At the r2SCAN level, Fe2Co3Al (Cmmm, #65) shows a theoretical density of 7.64 g/cm3, an E_compound − E_competing phases of 16 meV per atom, a cohesive energy of 4.84 eV per atom and a density of states at the Fermi level of 0.17 per eV per atom.